a-SiO₂ with 4.1 F/nm², etch step (*O)SiF3 + Cl2(g) → *OCl + SiClF3(g) (Cl2 breaking the last Si-O back bond; once the site has reacted with 2 HF), 1.45 nm² cell, Si site starting with 1.56, 1.57 and 1.57 Å bonds to F and one 1.60 Å bond to O | HSE06-D3(BJ)//r2SCAN+rVV10 (remark: not checked against measurements; a better way to the gas may need less; one patch of a glass that a learned potential made; one site of one small amorphous model; the surface is metastable, as it has a lower form) | desorption energy of the gaseous product 0.31 eV
β-Si3N4(0001) with 6.0 NH2 and 6.0 NH per nm², reaction N-H* + As(NMe2)3 → N-As(NMe2)2* + HNMe2 (first ligand exchange), 1.50 nm² cell | rev-vdW-DF2//r2SCAN+rVV10 (remark: not checked against measurements; includes a rearrangement after desorption) | desorption energy of the gaseous product -0.93 eV
Si(110) surface with each topmost Si atom bonded to one H atom, etch step (*Si)SiCl3 → *SiCl + SiCl2(g) (SiCl2 leaving; once the site has reacted with 2 HCl), 1.25 nm² supercell | RPBE//r2SCAN+rVV10 (remark: r2SCAN+rVV10 missed its lab check on desorption; may include the relief of strain in an etched pit; other bonds change too) | desorption energy of the gaseous product -0.22 eV
InF3(01-12), ligand transfer F* + Si(CH3)3(NMe2) → NMe2* + SiF(CH3)3, which hands NMe2 to a top In atom (originally bonded to 6 F), 1.17 nm² cell | RPBE//r2SCAN+rVV10 (remark: not checked against measurements; includes a rearrangement after desorption) | desorption energy of the gaseous product -0.69 eV